First-principles data

Crystal & Symmetry & Case & Theory & Result & expt. \\
\hline
c-boron arsenide & - & - & PET-OMAD-S+D3(BJ) (machine-learned potential) & mean lattice thermal conductivity at 300 K 638.8 W/(m K); mean lattice thermal conductivity at 300 K with a single isotope of each element 683.0 W/(m K) & thermal conductivity = 1300 W/(m K) (zincblende, single crystal, 298 K, nearly defect-free) \\
C40 tantalum digermanide & - & under 10 GPa pressure & hybrid DFT (HSE06) & calculated band gap 0.00 eV & TaGe2 (C40, P6222) at ambient pressure: band gap = 0 eV (a metal, no gap) \\
YbOCl & R-3m & at 4 GPa & r2SCAN+D3(BJ) & lowest optical phonon at the zone centre (negative if imaginary) 82.40 cm⁻¹ & - \\
Sb2S3 & P21/c & +1.6% biaxial strain in the (010) plane & HSE06+D3(BJ) & calculated smallest direct gap 2.437 eV & unstrained Sb2S3 (Pnma): smallest direct gap = 1.72 eV (single crystal, direct, optical absorption) \\
AgInSTe & No. 9 & - & DFT (r2SCAN) & volume 29.0 Å³/atom & - \\
HfNi$_2$Cu & No. 139 & - & DFT-PBEsol & lowest optical phonon at the zone centre (negative if imaginary) 136.4 cm⁻¹; resistivity from phonons at 300 K (in the basal plane) 11.92 μΩ cm; resistivity from phonons at 300 K (along c) 10.62 μΩ cm; electron-phonon coupling constant λ 0.189; electrons' mean free path at 300 K 11.93 nm & - \\
CsAg$_2$Br$_3$ & No. 71 & - & DFT (r2SCAN) & hole mass (harmonic mean over directions) 0.836 m_e & - \\
Al2Se5 & C2/m & -2% uniaxial strain along [010] & SevenNet-0+D3(BJ) (machine-learned potential) & volume 24.6 Å³/atom & - \\
Fe7Al2 & P-3m1 & - & HSE03 & density of states within about 0.2 eV of the Fermi level 0.365 states/eV per atom; spin polarisation near the Fermi level -28.04 %; largest spin moment on one atom 3.032 μB & - \\
SbGa$_3$N$_3$As & No. 156 & - & DFT-PBEsol & formation energy 0.03 eV/atom & - \\
La$_4$NiAl$_3$ & No. 25 & - & hybrid DFT (HSE06) & volume 27.8 Å³/atom & - \\
magnesium metasilicate & No. 72 & - & GW (G0W0 from r2SCAN) & calculated band gap 7.38 eV & MgSiO3 (enstatite, Pbca): band gap = 8.8 eV (300 K, normal-incidence specular reflectance) \\
ordered Ga$_{0.75}$Al$_{0.25}$As$_{0.25}$Sb$_{0.75}$ & No. 25 & ε$_{biax}$ = -2.4% in the (100) plane & DFT-PBEsol & energy relative to the unstrained cell 11.83 meV/atom; mean in-plane stress, positive in tension -2.974 GPa & - \\
potassium bismuth sulfide & No. 164 & - & RPA@r2SCAN & formation energy -0.94 eV/atom & - \\
LiCdInSe$_3$ & No. 8 & ε$_{biax}$ = +2.4% in the (001) plane & M05-2X & calculated band gap 4.19 eV & - \\
Pt$_2$IrCu$_3$ & No. 123 & - & DFT-PBEsol & resistivity times mean free path, ρλ (in the basal plane) 5.333 10⁻¹⁶ Ω m²; resistivity times mean free path, ρλ (along c) 10.00 10⁻¹⁶ Ω m²; Poisson's ratio (Hill average) 0.359; longitudinal speed of sound in a polycrystal 4.554 km/s; transverse speed of sound in a polycrystal 2.138 km/s; elastic Debye temperature 303.7 K & - \\
ordered Ga$_{0.5}$Al$_{0.5}$As$_{0.75}$Sb$_{0.25}$ & No. 35 & +3% strain along [010], no Poisson relaxation & MN15 & calculated smallest direct gap 2.128 eV; energy relative to the unstrained cell 7.984 meV/atom; uniaxial stress, positive in tension 3.621 GPa & - \\
Mg$_2$SnPbS$_2$Se$_2$ & No. 8 & uniaxial strain ε = -1% along [001] & DFT-PBEsol & volume 22.4 Å³/atom & - \\
SeAs$_2$O$_6$F$_2$ & No. 147 & - & BEEF-vdW & volume 15.2 Å³/atom & - \\
LaYBi$_2$ & No. 12 & - & DFT (r2SCAN) & lattice constant a 7.961 Å; lattice constant b 4.596 Å; lattice constant c 7.939 Å; density 7.833 g/cm³; mean distance to the nearest neighbour 3.220 Å; mean distance from La to its 6 nearest neighbours 3.302 Å & - \\
Cd6ZnS7 & R3m & - & DFT (r2SCAN) & lowest optical phonon at the zone centre (negative if imaginary) 22.84 cm⁻¹ & - \\
CrMo$_2$Fe$_6$Si$_3$ & No. 71 & - & hybrid DFT (HSE06) & volume 11.4 Å³/atom & - \\
strontium hexafluorotitanate & No. 166 & - & DFT-PBEsol & volume 12.9 Å³/atom & - \\
La$_3$AuGa$_2$ & No. 123 & - & DFT-PBEsol & formation energy -0.61 eV/atom & - \\